Calculated properties

* monoclinic V$_{3}$Ca$_{2}$O$_{8}$ (C2/m, No. 12): r²SCAN+U atomic volume 12.0 Å³ per atom